Calculated properties

Within HISS, N_Si–H near the SiO₂-on-Si(001) interface, model 3 (0.8 Å from interface 1 on the amorphous SiO₂ side) (remark: one site in one model; shallow levels aren't counted) is found to have a stable charge across the gap of Si of 0.00 e.